FePd2Ni3 (P4mm); DFT-PBEsol; average DOS within approximately ±0.2 eV of the Fermi level 1.351 states/eV per atom; spin polarisation of the electronic states near the Fermi level -70.77 %; largest atomic spin magnetic moment 2.765 μ_B
cubic double perovskite CrO₆ReSr₂; LDA (VWN) (remark: doubtful); average DOS within approximately ±0.2 eV of the Fermi level 0.518 states/eV per atom
GeNi₃PtSi₃ (Pm, #6), (001)-plane biaxial strain: +0.5%; DFT-PBEsol; average DOS within approximately ±0.2 eV of the Fermi level 0.281 states/eV per atom; strain energy 0.575 meV/atom; ⟨σ_∥⟩ (tension positive) 1.331 GPa
GeNb₂Si₃Ta₂ (Pm, #6), +1.5% equibiaxial strain in (001), other strain components zero; PBEsol+SOC; average DOS within approximately ±0.2 eV of the Fermi level 0.426 states/eV per atom
SrCuO2 (P4/mmm), on the lattice of CaCuO2; DFT-PBE; average DOS within approximately ±0.2 eV of the Fermi level 0.181 states/eV per atom; Fermi-surface average of v_F 6.622 10⁵ m/s; Hill shear modulus 92.68 GPa; modulus of elasticity (Hill average) 235.7 GPa; C11 353.8 GPa; C12 150.2 GPa
Cr3NiSb4 (P-3m1); LAK; average DOS within approximately ±0.2 eV of the Fermi level 0.314 states/eV per atom; spin polarisation of the electronic states near the Fermi level 64.11 %; largest atomic spin magnetic moment 3.531 μ_B
CoB (Pnma); rev-vdW-DF2 (remark: doubtful); average DOS within approximately ±0.2 eV of the Fermi level 0.177 states/eV per atom
Pd (Fd3̄m, #227); DFT (LDA); average DOS within approximately ±0.2 eV of the Fermi level 1.701 states/eV per atom
HfMo₂Si₄Zr (Pmm2, #25), at p = 4 GPa; DFT-PBE; average DOS within approximately ±0.2 eV of the Fermi level 0.408 states/eV per atom
NbS₃SeW (P3m1, #156); TPSS; average DOS within approximately ±0.2 eV of the Fermi level 0.450 states/eV per atom
NaLiTi2O4 (C2/m), -2% biaxial strain in the (001) plane; DFT (LDA); average DOS within approximately ±0.2 eV of the Fermi level 0.448 states/eV per atom
BLiSe₂ (P3m1, #156), lattice fixed to that of LiBS₂; PBE+D3(BJ); average DOS within approximately ±0.2 eV of the Fermi level 0.154 states/eV per atom; Fermi-surface average of v_F 2.952 10⁵ m/s